DFT results

When Al2O3 (phase not stated) is measured, the bulk modulus is 252 GPa (300 K). Within DFT-r2SCAN, theta-Al$_2$O$_3$ is found to have a bulk modulus of 205 GPa.

rhombohedral BaNi$_3$V$_2$O$_8$(OH)$_2$ in #166 was studied in r²SCAN+DMFT at 600 K, where its magnetic ions' share of the states at the poorer edge of the gap by DMFT, taken as 0 if there is no gap or a wide band sets it equals 0.00 %.